Calculated properties

PET-OMat-S (machine-learned potential) predicts that C2Pb2Ta3Ti in No. 156 (at the lattice parameters of Ta3TiC2Ge2) has a G_VRH of 124.5 GPa, a VRH Young's modulus of 327.0 GPa, an elastic stiffness constant C11 of 396.1 GPa, an elastic stiffness constant C12 of 197.6 GPa, an elastic stiffness constant C13 of 251.4 GPa and an elastic stiffness constant C33 of 465.4 GPa. OFR2 predicts that SrSn2Se3 in Immm has a formation energy of -0.99 eV atom⁻¹. PET-OMat-S (machine-learned potential) gives Co5Si in P-62m a lowest zone-center optical phonon frequency (negative if imaginary) of 162.1 cm⁻¹. PET-OMat-S (machine-learned potential) gives CoCu3Pt2 in No. 47 a V/N of 13.1 Å^3/atom. DFT-LDA gives Ca2O8V3 in No. 12 ((001) plane strained biaxially by +1.5%) a mean density of states in a window of roughly ±0.4 eV centred on EF of 0.418 states/eV per atom, a spin polarization near the Fermi level of 95.72 % and a maximum site-projected spin moment of 1.091 μB. r²SCAN predicts that Cu5Zn4In in P4/mmm has a V/N of 13.3 Å^3/atom. r2SCAN+D3(BJ) gives PtS6SnTi in No. 146 ((0001)-plane biaxial strain: +2%, cell clamped out of plane) a harmonic mean of the directional hole effective masses of 1.022 m_0, a strain-induced change in total energy of 7.917 meV atom⁻¹ and an average in-plane stress (tensile positive) of 3.114 GPa. HSEsol predicts that B20 AlPt in No. 198 (uniaxially strained by +1% along [110]) has a mean density of states in a window of roughly ±0.2 eV centred on EF of 0.149 states/eV per atom, a strain-induced change in total energy of 0.991 meV atom⁻¹ and an applied uniaxial stress (σ > 0 for tension) of 2.289 GPa. WC predicts that CrH6K2Li in No. 164 has a V/N of 13.7 Å^3/atom. rev-vdW-DF2 predicts that molybdenum(IV) selenide (MoSe2) in No. 11 ((001) plane strained biaxially by -2.4%) (remark: doubtful: the average over energy may be far from the value at the Fermi level itself, and can even change the other way) has a mean density of states in a window of roughly ±0.2 eV centred on EF of 0.272 states/eV per atom. optB88-vdW gives C2I4O2Pt2 in No. 15 ((001) plane strained biaxially by -0.75%) (remark: doubtful) a harmonic mean of the directional hole effective masses of 2.034 m_0. HSEsol gives molybdenum(V) fluoride (MoF5) in No. 12 a maximum site-projected spin moment of 0.848 μB.